Calculated properties

[r2SCAN] Mo2Ni3P (P63/mmc): magnetization M = 0.2 μB per atom
[r2SCAN+rVV10] TcKBr6Cl (P1, triclinic): magnetization M = 0.0 μB per atom
[r2SCAN] Mn3Se4 (P-1, triclinic): magnetization M = 0.0 μB per atom
[r2SCAN+U+rVV10] O1-CoO2: magnetization M = 0.0 μB per atom
[r2SCAN+rVV10] Na3Ce2ThTe6 (C2/m): magnetization M = 0.2 μB per atom
[r2SCAN+U] Mo3Mg4O12 (Pnma, orthorhombic): magnetization M = 0.0 μB per atom
[r2SCAN+rVV10] NpPb2Na3Se6 (C2/m, monoclinic): magnetization M = 0.2 μB per atom
[r2SCAN+U+rVV10] FeF3 (C2/m, monoclinic): magnetization M = 0.0 μB per atom